Simulation summary

## interface of In0.5Al0.5As0.875P0.125 with InGaAs (In fraction 0.5), coherently strained to (001)-oriented In0.9375Ga0.0625P
HSE06+SOC results
electron barrier from the first layer into the second: -0.540 eV
hole barrier from the first layer into the second: -0.327 eV
calculated first layer's gap: 1.55 eV
calculated second layer's gap: 0.687 eV

## YB12(111)/La2SiO5(010) stack
r²SCAN+rVV10 results
remark: this method failed a lab check: work of separation
work of separation: 1.18 J/m²

## P4/mmm Ca3BN3(110) on Pnma SrCaSn(001)
r²SCAN+rVV10 with HSE06 band edges results
valence offset (film less substrate): -1.28 eV
conduction offset (film less substrate): -0.605 eV

## I4/mcm TlInSe2(100) on F-43m GaAs(111)B
r²SCAN+rVV10 with HSE06 band edges results
valence offset (film less substrate): -0.346 eV
conduction offset (film less substrate): -0.703 eV

## LiGa(110)/tetragonal HfO2(100) stack
r²SCAN+rVV10 results
remark: this method failed a lab check: work of separation
work of separation: 1.48 J/m²

## F-43m CdS(100) on P4/nmm BiOF(001)
r²SCAN+rVV10 with HSE06 band edges results
valence offset (film less substrate): 1.70 eV
conduction offset (film less substrate): -0.391 eV

## TiGe2(001)/WC(11-20) stack
r²SCAN+rVV10 results
work of separation: 3.94 J/m²
shortest distance across: 2.12 Å
contact potential: -0.676 eV

## Ti3O(0001)/c-BN(111)A stack, fit 2
r²SCAN+rVV10 results
shortest distance across: 1.87 Å